{"compound": "reaction BBB* → B2* + B* on Ru/Si-terminated CsCl-type RuSi(110)", "method": "RPBE//rev-vdW-DF2", "remark": "not checked against measurements; the surface itself rearranges", "ΔE_rxn (species adsorbed separately) [eV]": 0.67}
{"compound": "amorphous HfO2 film surface with an areal OH density of 6.7/nm²", "system": "reaction O-H* + SiMe3(NEt2) → O-SiMe3* + HNEt2 (SiMe3(NEt2) = (diethylamino)trimethylsilane), in-plane cell area 1.19 nm²", "method": "HSE06-D3(BJ)//r2SCAN+rVV10", "remark": "r2SCAN+rVV10 missed its lab check on barriers; one patch of a glass that a learned potential made; the saddle covers only part of the step", "Ea from the adsorbed state [eV]": 0.90, "transition-state energy relative to the separated reactants [eV]": -0.35}
{"compound": "OH⁻-mediated Si–N bond breaking in the Si(NHSiH3)(NH2)2-NH2 cluster model of silicon nitride in water", "system": "microsolvated by 3 extra waters, 1 mol/L etchant, associative route", "method": "PBE0-D3(BJ)/SMD//B3LYP-D4", "remark": "this method missed its lab check; the change with temperature is unreliable; ωB97M-V's Si-N barriers are far below those from measured etch rates", "log10 of the pseudo-first-order Eyring rate constant per bond in s⁻¹ at 80 °C and 1 mol/L etchant": 1.7}
{"compound": "pseudomorphic Ge on Si(001)", "system": "model's 100 Si atoms bonded to four Si in the Si in a stack", "method": "PBEsol on HSE06 geometries", "remark": "atoms' shifts narrowly missed their lab check; one small model of the interface; the frozen core made Si's shifts 12% too large in test molecules", "avg. initial-state Si 2p CLS vs. mean BE of interior Si [eV]": 0.00, "lowest initial-state shift ΔEB of the Si 2p level relative to its mean in the interior of the silicon [eV]": -0.01, "maximum initial-state contribution to the Si 2p binding-energy shift relative to the average line in the Si interior [eV]": 0.00}
{"compound": "GaAs", "system": "Si_i center, charge state +2", "method": "r2SCAN + T-matrix", "remark": "not checked against measurements; the defect's scattering is probably a little low; a weak resonance can come from the cell's size", "ν_res for phonon scattering [THz]": 3.7}
{"compound": "amorphous SiO2 with 4.1 OH per nm²", "system": "Cl atom (in Cl3Hf; bonded to Hf; one of 3 alike) of the adsorbed product of the step O-H* + HfCl4 → O-HfCl3* + HCl, coverage 0.69 per nm²", "method": "r2SCAN on r2SCAN+rVV10 geometries", "remark": "one small patch, and a learned potential made the glass; the surface is metastable, as it has a lower form; the product may have lower forms", "Q_Bader of Cl (ground state) [e]": -0.58, "Bader charge of Cl with the core hole (hole charge included) [e]": 0.13, "screening electrons gained by the adsorbate with the core hole (Bader count, which overstates charge transfer)": 0.15, "peak-to-peak variation of the initial-state chlorine 2p3/2 shift among like atoms [eV]": 0.51}
{"compound": "MgO", "system": "Ti_i center", "method": "DD-RSH-CAM", "remark": "the guest may have taken a host atom's site", "d_min(Ti–O), q = +4 [Å]": 1.81}
{"compound": "pair of neutral Be and Sr atoms in vacuum", "system": "minimum-energy electronic state among those found", "method": "scalar-relativistic r2SCAN", "highest occupied molecular orbital energy at a separation of 0.1 Å [eV]": -3.90, "highest occupied molecular orbital energy at a separation of 0.125 Å [eV]": -3.86, "highest occupied molecular orbital energy at a separation of 0.15 Å [eV]": -3.84, "highest occupied molecular orbital energy at a separation of 0.2 Å [eV]": -3.88, "highest occupied molecular orbital energy at a separation of 0.25 Å [eV]": -3.96, "highest occupied molecular orbital energy at a separation of 0.3 Å [eV]": -3.54}
{"compound": "a-InGaZnO (In:Ga:Zn = 5:1:3)", "system": "Zn atom (bonded to 4 O; 3.63 Å from the defect) at an O vacancy holding one H (charge +1; as H on metal; the missing O was bonded to 2 In, 1 Ga and 1 Zn; nearest metals Ga at 2.0 Å, In at 2.3 Å, In at 2.5 Å, Zn at 2.5 Å and In at 3.4 Å)", "method": "DFT (r2SCAN)", "remark": "not checked against measurements; a learned potential made the glass; without the cell's charged background, about 0.2 eV higher per unit of positive charge; with the core hole its sign may differ", "initial-state contribution to the Zn 1s binding energy shift from the average over Zn atoms in the defect-free film [eV]": 0.04, "change in the atom's initial-state Zn 1s binding energy on introducing the defect [eV]": 0.02}
{"compound": "Sb in place of one Cu atom 3.7 Å below the Cu(110) surface", "method": "RPBE on rescaled rev-vdW-DF2 geometries", "remark": "the same calculation in rev-vdW-DF2 missed its lab check on pure metals", "substitution energy of Sb for Cu (Sb referenced to gas-phase SbH3 minus 3/2 H2, Cu to solid Cu) [eV]": -0.39}
{"compound": "gas-phase ion-pair formation e⁻ + YCl2(OiPr) → YCl2⁻ + OiPr⁺ (rearranged) + e⁻", "method": "PBE0-D3(BJ)//ωB97X-D3(BJ)", "remark": "not checked against measurements", "thermochemical threshold at 0 K [eV]": 9.22}
{"compound": "gas-phase dissociation ZnCl(acac)⁻ → Zn(acac) + Cl⁻", "system": "acac: acetylacetonato", "method": "ωB97M-V//ωB97X-D3(BJ)", "remark": "not checked against measurements", "dissociation energy at 0 K [eV]": 1.60}
{"compound": "alpha-Al2O3", "space_group": "R-3c", "system": "P on Al's site", "method": "r2SCAN with HSE06 band edges", "zero-phonon transition energy for hole capture by the q = 0 defect [eV]": 4.57, "relaxation energy E_rel (hole capture, initial charge 0) [eV]": 1.64, "⟨ħω⟩ (h⁺ capture, initial q = 0) [meV]": 82, "lower-bound Huang-Rhys factor for capture of a hole by the defect with charge 0": 20.1, "classical nonradiative hole-trapping barrier (defect charge 0 before capture) [eV]": 1.31, "emission FWHM at 300 K for hole capture in charge state 0 [eV]": 0.90}
{"compound": "the gas-phase dissociative electron attachment e⁻ + Ni(OAc) → Ni + OAc⁻", "method": "r2SCAN-D4//ωB97X-D3(BJ)", "remark": "not checked against measurements; an electronic state is unsure", "thermochemical threshold at 0 K [eV]": 0.83}
{"compound": "WSi2", "system": "step along [1-10] on the (110) surface, C11b structure, unreconstructed, one layer high, from the vicinal (3 3 -2) surface with terraces 11.7 Å wide, third lowest-energy edge termination in PBEsol at midway chemical potentials, whose least coordinated atom is W with 5 neighbours, with 1 fewer Si atom per period than the crystal and its terraces would have, mean over the W atoms with 8 neighbours within 3.13 Å", "method": "DFT-PBEsol", "atomic shift from the bulk-truncated position perpendicular to the vicinal plane (positive toward the vacuum) [Å]": -0.13, "mean bond strain with respect to the bulk crystal [%]": -1.2, "mean energy of the filled d states (EF set to zero) [eV]": -2.37}
{"compound": "fluorine-passivated wurtzite ZnO(10-10) with 11.9 fluorine atoms per nm²", "system": "ligand transfer F* + Zn(CH3)2 → CH3* + ZnF(CH3), which hands CH3 to a top Zn atom (originally bonded to 4 F and 1 O), 1.34 nm² slab cell", "method": "r2SCAN+rVV10", "remark": "other bonds change too; the surface is metastable, as it has a lower form", "product-state length of the new C-Zn bond [Å]": 1.95}
{"compound": "Gd- and Ta-codoped o-Hf0.5Zr0.5O2 (Pca2₁), Gd at 6.25% and Ta at 6.25% of the cation sublattice", "system": "cell and ions relaxed to zero stress, single Hf14Zr14Gd2Ta2O64 SQS cell, single-domain state, 1 along the long axis, 3 along P measured from the fluorite phase", "method": "DFT (r2SCAN)", "remark": "not checked against measurements", "piezoelectric strain coefficient d33 [pm/V]": -2.0, "piezoelectric strain coefficient d31 [pm/V]": -4.4, "piezoelectric strain coefficient d32 [pm/V]": -2.1, "piezoelectric strain coefficient d15 [pm/V]": -3.7, "piezoelectric strain coefficient d24 [pm/V]": 8.2, "clamped-film piezoelectric coefficient d33,f along c [pm/V]": -3.91}
{"compound": "Si-O cleavage by aqueous HF/H3PO4 in a Si(OSiH3)2F-OSiH3 cluster representing SiO2", "system": "associative route in 1 M pre-associated etchant with 3 extra explicit solvent waters, an alternative to the lowest-lying route located", "method": "ωB97M-V/SMD//B3LYP-D4", "remark": "this method missed its lab check", "Gibbs free energy of activation ΔG‡ at 25 °C for the greatest climb from the reactants or any previously reached minimum [kJ mol⁻¹]": 60.0}
{"compound": "gaseous SiBr(OMe)", "system": "name: bromo(methoxo)silicon", "method": "binary-encounter-Bethe (BEB) theory on Hartree-Fock orbitals with an ωB97M-V threshold", "remark": "not checked against measurements", "electron-impact TICS at 10 eV [Å²]": 0.0953, "electron-impact TICS at 12 eV [Å²]": 0.663, "electron-impact TICS at 15 eV [Å²]": 2.14, "electron-impact TICS at 20 eV [Å²]": 4.68, "electron-impact TICS at 30 eV [Å²]": 8.14, "electron-impact TICS at 50 eV [Å²]": 10.8}
{"compound": "w-AlN with 8.33% B on the cation sublattice, ordered as complete columns parallel to c", "system": "Al44B4N48 cell at its equilibrium lattice parameters", "method": "r2SCAN+rVV10", "CN_eff(Al)": 4.0, "mean bond length around Al [Å]": 1.884, "CN_eff(B)": 4.0, "mean bond length around B [Å]": 1.648, "CN_eff(N)": 3.8, "mean bond length around N [Å]": 1.849}
{"compound": "NH3* dissociation to NH2* + H* on Br/Mo(110) with 3.6 Br atoms/nm²", "system": "slab cell with a surface area of 1.12 nm²", "method": "harmonic transition-state theory on rev-vdW-DF2", "remark": "this method missed its lab check on clean surfaces' barriers", "log10 k_fwd (s⁻¹) at 200 °C": 6.4, "log10 k_fwd (s⁻¹) at 300 °C": 7.5, "log10 k_fwd (s⁻¹) at 400 °C": 8.2, "log10 of the site-normalized backward rate constant in s⁻¹ at unit coverages, 300 °C": 0.2}
{"compound": "a-InGaZnO (In:Ga:Zn = 2:1:2)", "system": "O atom (bonded to 3 In; 2.79 Å from the defect) at interstitial H (charge -1; as H on metal; nearest metals Ga at 1.7 Å, In at 1.9 Å, In at 3.0 Å, Ga at 3.0 Å and In at 3.2 Å)", "method": "HSE06 on r2SCAN geometries", "remark": "such values missed their lab check; a learned potential made the glass; usually not the lowest form at this charge", "¹⁷O quadrupolar coupling constant C_Q [MHz]": 3.86}
{"compound": "asymmetric grain boundary in FeB-type TiSi with boundary planes (5 -1 2) and (2 -1 -1) and a misorientation angle of 56°", "method": "RPBE", "remark": "not checked against measurements; a lower structure may exist", "γGB [J/m2]": 1.41}
{"compound": "unmodified ruthenium (0001)", "system": "ordered monolayer of the phosphonic acid C12H27O3P (R-PO(OH)2 → RPO3* + H2, R = dodecyl)", "method": "r2SCAN+rVV10 on rev-vdW-DF2 geometries", "remark": "not checked against measurements; a small difference, which magnifies errors", "differential reaction energy per molecule from 3.17 to 3.97 molecules/nm² (negative = favorable) [eV]": -3.4, "differential reaction energy per molecule from 3.97 to 4.54 molecules/nm² (negative = favorable) [eV]": -3.4}
{"compound": "non-crystalline Ta3N5", "system": "reaction Ta-N + HF → Ta-F + H-N of one molecule with one Ta-N bond, in the product state for one representative 1.91 Å Ta–N bond, attacked Ta initially coordinated by 5 N, leaving N by 3 Ta at 118° and 127° to that bond", "method": "r2SCAN+rVV10", "remark": "a learned potential made the glass; other bonds change too; the molecule splits at another bond first; the attacked bond doesn't fully break", "distance between the attacked Ta and the leaving N [Å]": 2.06, "d(Ta–F) between the attacked atom and the F from the molecule [Å]": 2.29, "distance between the F of the molecule and the transferred H [Å]": 1.85, "separation between the departing nitrogen and the hydrogen being transferred [Å]": 1.04}
{"compound": "gaseous RuCl2(OH)", "system": "name: dichloro(hydroxo)ruthenium", "method": "binary-encounter-Bethe (BEB) theory on Hartree-Fock orbitals with an ωB97M-V threshold", "remark": "not checked against measurements; Hartree-Fock's electronic state may differ from DFT's; a ground state's spin is unsure", "electron-impact TICS at 10 eV [Å²]": 0.0149, "electron-impact TICS at 12 eV [Å²]": 0.141, "electron-impact TICS at 15 eV [Å²]": 1.25, "electron-impact TICS at 20 eV [Å²]": 3.89, "electron-impact TICS at 30 eV [Å²]": 7.68, "electron-impact TICS at 50 eV [Å²]": 11.0}
{"compound": "HfO2 with the monoclinic P21/c structure, Sr acceptors on 3.12% of the cation sublattice, O-site vacancies (1.56%) providing charge compensation", "system": "zero stress, one Hf31SrO63 special quasirandom structure (SQS)", "method": "r2SCAN+rVV10", "beta angle of the monoclinic unit cell [degrees]": 99.1, "volume per cation [Å³]": 34.50}
{"compound": "CoSi2", "space_group": "Fm-3m", "system": "Vac_Si center", "method": "RPBE", "remark": "the same calculation in r2SCAN missed its lab check on diffusion in compounds", "effective defect formation energy in the stoichiometric compound at 300 °C [eV]": 2.04}
{"compound": "gas-phase oxidative addition IrCp(CO) + H2O → IrHCp(OH)(CO)", "method": "transition-state theory with Eckart tunneling on PBE0-D3(BJ)//ωB97X-D3(BJ)", "remark": "the same calculation in ωB97M-V missed its lab check on rates; needs a change of spin, so may be far slower; overstated, as the saddle lies below the reactants; may be far slower at low pressure; strong spin-orbit coupling is left out", "log10 of the high-pressure rate constant k∞ (cm³ molecule⁻¹ s⁻¹) on the singlet potential energy surface at T = 100 °C": -10.5, "log10 of the high-pressure rate constant k∞ (cm³ molecule⁻¹ s⁻¹) on the singlet potential energy surface at T = 200 °C": -11.3, "log10 of the high-pressure rate constant k∞ (cm³ molecule⁻¹ s⁻¹) on the singlet potential energy surface at T = 300 °C": -11.7, "log10 of the high-pressure rate constant k∞ (cm³ molecule⁻¹ s⁻¹) on the singlet potential energy surface at T = 400 °C": -12.0}
{"compound": "a shorted capacitor of wurtzite Al0.67Sc0.33N (0001) between Al(111) electrodes", "system": "8 cation planes thick, ordered alloy with zigzag chains of the rarer cation, fcc Al strained to fit the film, abrupt single-domain model, with 1/3 N added for each outermost cation at its top interface, polarized toward the top interface", "method": "r2SCAN+rVV10", "remark": "not checked against measurements; an electrode reconstructed; an electrode reconstructed in the reference capacitor", "change in electron barrier height at the top interface relative to the stoichiometric interface [eV]": -0.28}
{"compound": "Fd-3m Si_(1−x)As_x with x = 0.781% (3.9×10²⁰ substitutional As atoms per cm³)", "system": "periodic charge-neutral doping, pristine r2SCAN lattice constants, SOC not included", "method": "TASK on r2SCAN geometries", "remark": "not checked against measurements", "Fermi energy referenced to the CBM (RBA, dopant-free host, same electron density) [eV]": 0.168, "density of states at EF with the host bands unperturbed and EF shifted to give the same electron concentration [per eV per cm³]": 4e+21}
{"compound": "La2C3", "space_group": "I-43d", "system": "r2SCAN structure", "method": "r2SCAN + SOC", "⟨vF⟩ [×10⁵ m/s]": 1.61}